Calculations on gaseous NbCl5(PH3) (name: pentachloro(phosphine)niobium) with G0W0@ωB97X-D3(BJ)//ωB97X-D3(BJ) (remark: not checked against measurements) yield an ionisation energy of occupied level 7, counted from the highest, degenerate levels grouped of 14.0 eV, an ionisation energy of occupied level 8, counted from the highest, degenerate levels grouped of 14.0 eV, an ionisation energy of occupied level 9, counted from the highest, degenerate levels grouped of 14.3 eV, an ionisation energy of occupied level 10, counted from the highest, degenerate levels grouped of 15.4 eV, an ionisation energy of occupied level 11, counted from the highest, degenerate levels grouped of 22.4 eV and an ionisation energy of occupied level 12, counted from the highest, degenerate levels grouped of 24.6 eV.